Within SevenNet-0+D3(BJ) (machine-learned potential), CdZrTa2O8 (Cm, No. 8) is found to have a V/N of 13.1 A^3/atom.

Within DFT-LDA, Au2CuClBr2 (P3m1) is found to have a V/N of 19.3 A^3/atom.